Calculated properties

| Compound | Symmetry | Method | Remark | ΔH_mix relative to SnF3 (Fm-3m) and PbF3 (Fm-3m) [meV atom⁻¹] |
|---|---|---|---|---|
| Sn3PbF12 | P4/mmm | DFT-HSE06 | doubtful: the cell and its end members may not have kept one structure | -19.75 |